First-principles data

When the $\mathrm{P_{Te}}$ defect (site 5 of 6) in ordered Zn$_{0.5}$Cd$_{0.5}$Te (P3m1) (site fraction 1/18) is calculated with DFT-r2SCAN, the lattice constant a is 4.418 Å, the lattice constant c is 22.14 Å, the mean distance from the doped site to its 4 nearest neighbours is 2.494 Å and the change in volume per atom is -2.131 %. When ordered Hf$_{0.25}$Ti$_{0.75}$Zn$_{2}$ (P3m1) is calculated with DFT-PBEsol, the lattice constant a is 5.035 Å and the lattice constant c is 8.078 Å. We ran r2SCAN+D3(BJ) on Te substituting for I in HfBr2I2 (P-1) (1 in 12) and found that its lattice constant a is 6.984 Å, its lattice constant b is 7.114 Å, its lattice constant c is 7.908 Å, its mean distance from the doped site to its 2 nearest neighbours is 2.925 Å and its change in volume per atom is -0.835 %. We ran DFT-r2SCAN on Sn substituting for Ga in TaNiGa (P31m) (1 in 9) and found that its lattice constant a is 6.348 Å, its lattice constant c is 3.695 Å, its mean distance from the doped site to its 4 nearest neighbours is 2.492 Å and its change in volume per atom is 1.829 %.